{"formula": "TiIn₃", "sg": "I4/mmm, no. 139", "xc": "PBEsol", "Debye temperature from elastic wave velocities [K]": 295.8}